Simulation summary

Ba2Ga4PSe7 [P1], middle pair; MACE-MPA-0 (machine-learned potential); pair interaction energy (negative = attractive) -0.011 eV
C8Nb10ScTa5 [Pm], close pair; DFT (PBEsol) (remark: doubtful); pair interaction energy (negative = attractive) 0.064 eV
GaIn6P6Sn [R3], far pair; BEEF-vdW (remark: doubtful: it includes the strain energy of another functional's geometry); pair interaction energy (negative = attractive) -0.373 eV
In6Ga6PN9As2 [P3m1], far pair; r2SCAN+rVV10; pair interaction energy (negative = attractive) 0.417 eV
Nb2PtRh5 [P4/mmm], far pair; MS-B86bl (remark: doubtful: it includes the strain energy of another functional's geometry); pair interaction energy (negative = attractive) 0.120 eV
Mg4B15Ge [Cm], middle pair; HSE06 hybrid DFT (remark: doubtful: it includes the strain energy of another functional's geometry); pair interaction energy (negative = attractive) -1.315 eV
GaInN5OSc4 [P1], close pair; DFT-LDA (remark: doubtful: it includes the strain energy of another functional's geometry); pair interaction energy (negative = attractive) 0.441 eV
ordered Si0.5Ge8.5C [Pm], far pair; PET-OMat-S (machine-learned potential); pair interaction energy (negative = attractive) 0.001 eV
CaPb7Se8 [Fmm2], close pair; DFT (PBEsol); pair interaction energy (negative = attractive) -0.008 eV
Ba2Pd4S7Sb [Cm], close pair; HSE06 hybrid DFT (remark: doubtful: it includes the strain energy of another functional's geometry); pair interaction energy (negative = attractive) -1.086 eV
As6GeIn5Rb6 [C2/m], close pair; HSE06 hybrid DFT (remark: doubtful: it includes the strain energy of another functional's geometry); pair interaction energy (negative = attractive) -0.407 eV
AlGe9Si2 [P1], close pair; HSE06 hybrid DFT (remark: doubtful: it includes the strain energy of another functional's geometry); pair interaction energy (negative = attractive) 0.164 eV